We ran r2SCAN+U on trigonal InMnTlF$_{6}$ (P-31c, #163) and found that its shortest In–F distance is 2.09 angstrom, its shortest Mn–F distance is 2.13 angstrom and its shortest Tl–F distance is 2.80 angstrom. We ran r2SCAN + spin-orbit coupling on orthorhombic PtIrFeTa (Pmmm, #47) and found that its magnetic anisotropy energy density is 2.62 MJ/m³, its MCA energy is 0.95 meV per magnetic atom, its anisotropy field is 17 T, its κ (magnetic hardness) is 4.59, its theoretical (BH)_max is 31 kJ/m³ and its spin contribution to the magnetization is 0.39 T. When orthorhombic Mg$_{14}$SiBi (Amm2, #38) is calculated with r2SCAN meta-GGA, the interband contribution to ε$_{2}$ at 3 eV is 4.6 and the interband contribution to ε$_{2}$ at 5 eV is 1.2. When orthorhombic SnSiP (Cmcm, #63) is calculated with r2SCAN+rVV10, the bulk modulus K is 59 GPa. We ran r2SCAN+rVV10 shifted to the HSE06 gap on C3H10BF4N (P21/m) and found that its long-wavelength index of refraction is 1.43, its high-frequency dielectric constant is 2.05, its refractive index at a wavelength of 589 nm is 1.44, its Δn (long-wavelength limit) is 0.003, its optical anisotropy Δn (589 nm) is 0.003 and its Abbe number is 110. We ran r2SCAN meta-GGA on Y3Pd3Al8 (Immm) and found that its electron occupation of the 4d subshell per yttrium atom is 2.1, its band center ε_4d − E$_{F}$ of occupied Y states is -2.26 eV, its electron occupation of the 4d subshell per palladium atom is 9.3, its band center ε_4d − E$_{F}$ of occupied Pd states is -3.81 eV, its electron occupation of the 3p subshell per aluminum atom is 2.2 and its band center ε_3p − E$_{F}$ of occupied Al states is -3.03 eV. We ran r2SCAN+rVV10 on rhombohedral VNp$_{3}$Cs$_{4}$S$_{8}$ (R-3m, #166) and found that its net magnetization is 0.36 T and its DOS spin polarization at E$_{F}$ is 100 %. When trigonal Cs$_{2}$Ge$_{4}$O$_{7}$ (P-3m1, #164) is calculated with r2SCAN meta-GGA, the electron occupation of the 5p subshell per cesium atom is 5.9, the Cs 5p-band center vs. VBM (occupied states) is -7.43 eV, the electron occupation of the 4s subshell per germanium atom is 1.0, the Ge 4s-band center vs. VBM (occupied states) is -5.47 eV, the electron occupation of the 4p subshell per germanium atom is 1.2 and the Ge 4p-band center vs. VBM (occupied states) is -3.80 eV. When Ba2N2Te (C2/c) is calculated with r2SCAN+rVV10, the effective mass of holes at 14° to the c-axis is 2.2 m0, the hole eff. mass (b direction) is 3.6 m0 and the effective mass of holes at 14° to the bc-plane normal is 16 m0. We ran r2SCAN meta-GGA on orthorhombic OsCs$_{3}$O$_{5}$ (Cmcm, #63) and found that its electron occupation of the 5p subshell per cesium atom is 5.9, its Cs 5p-band center vs. VBM (occupied states) is -8.87 eV, its electron occupation of the 5d subshell per osmium atom is 4.9, its Os 5d-band center vs. VBM (occupied states) is -6.65 eV, its electron occupation of the 2p subshell per oxygen atom is 4.9 and its O 2p-band center vs. VBM (occupied states) is -3.86 eV. When C30H20Co2N6O8 (P-1) is calculated with r2SCAN+rVV10, the CB effective mass m$_{n}$* within the layers is 19 m0, the electron density-of-states effective mass is 14 m0, the 300 K effective density of conduction-band states N$_{C}$ is 1.3e+21 per cm³, the energy distance to the next-lowest conduction band with the same spin orientation is 0.01 eV, the hole DOS effective mass is 20 m0 and the N$_{v}$ at 300 K is 2.2e+21 per cm³. When CsNaZnS2 (C2/c) is calculated with r2SCAN+rVV10, the calculated direct band gap is 3.12 eV. When monoclinic Sn$_{4}$Ti$_{3}$Sc$_{2}$ (P2$_{1}$/c, #14) is calculated with r2SCAN meta-GGA, the net magnetization is 0.15 T and the DOS spin polarization at E$_{F}$ is 15 %. We ran r2SCAN meta-GGA on rhombohedral Ga$_{4}$Ru$_{2}$NiSc (R-3m, #166) and found that its electron occupation of the 4s subshell per gallium atom is 1.1, its band center ε_4s − E$_{F}$ of occupied Ga states is -7.42 eV, its electron occupation of the 4p subshell per gallium atom is 2.1 and its band center ε_4p − E$_{F}$ of occupied Ga states is -4.04 eV. When orthorhombic Ag$_{2}$Pd$_{2}$Ca$_{7}$ (Imm2, #44) is calculated with r2SCAN meta-GGA, the Fermi-level DOS projected onto Ca 3d orbitals (per eV per Ca atom) is 0.38, the Fermi-level DOS projected onto Pd 4d orbitals (per eV per Pd atom) is 0.068 and the Fermi-level DOS projected onto Ag 4d orbitals (per eV per Ag atom) is 0.021. We ran r2SCAN + spin-orbit coupling on cubic H$_{3}$OSbF$_{6}$ (I2$_{1}$3, #199) and found that its valence-band spin-splitting energy is 0.00 meV and its spin-splitting energy ΔE (CB) is 0.00 meV. We ran r2SCAN+rVV10 on RaSr3I8 (R-3m) and found that its heat of formation is -1.92 eV/atom. We ran r2SCAN meta-GGA on Y2H4Se (R-3m) and found that its valence-band hole effective mass within the ab plane is 0.12 m0 and its c-axis hole effective mass is 1.8 m0. We ran r2SCAN meta-GGA on hexagonal HfScN$_{2}$ (P6$_{3}$/mmc, #194) and found that its ρλ along the worst axis is 17.4 ×10⁻¹⁶ Ω m². When orthorhombic UTlSbO$_{6}$ (Imma, #74) is calculated with r2SCAN + spin-orbit coupling, the valence-band spin-splitting energy is 0.00 meV, the valence-band linear Rashba/Dresselhaus spin-splitting coefficient is 0.00 eV Å, the spin-splitting energy ΔE (CB) is 0.00 meV and the conduction-band spin-splitting constant α is 0.00 eV Å. When rhombohedral Np$_{3}$ScLi$_{4}$S$_{8}$ (R-3m, #166) is calculated with r2SCAN meta-GGA, the calculated band gap is 0.00 eV. When AgBiW2O8 (C2/m) is calculated with r2SCAN meta-GGA, the electron effective mass perpendicular to the bc plane is 1.3 m0, the electron effective mass along b is 2.5 m0 and the electron effective mass along c is 2.7 m0. We ran r2SCAN meta-GGA on monoclinic Sc$_{6}$GeSe$_{3}$S$_{2}$ (C2/m, #12) and found that its Fermi-level DOS projected onto Sc 3d orbitals (per eV per Sc atom) is 0.78, its Fermi-level DOS projected onto Ge 4s orbitals (per eV per Ge atom) is 0.005, its Fermi-level DOS projected onto Ge 4p orbitals (per eV per Ge atom) is 0.095, its Fermi-level DOS projected onto Se 4p orbitals (per eV per Se atom) is 0.070 and its Fermi-level DOS projected onto S 3p orbitals (per eV per S atom) is 0.038. When Ti2Ru (Cmcm) is calculated with r2SCAN meta-GGA, the reflectance (λ = 450 nm) is 57 %, the reflectance (λ = 550 nm) is 57 %, the reflectance (λ = 633 nm) is 56 % and the reflectance (λ = 650 nm) is 55 %.